TbNi4B (P6/mmm): theory against experiment

Lattice constant c
- calculated, GGA-PBE: 6.948 Å
- expt.: 6.951 Å (298 K)

Lattice constant a
- calculated, GGA-PBE: 4.97 Å
- expt.: 4.998 Å (298 K)
- expt.: 4.992 Å (298 K)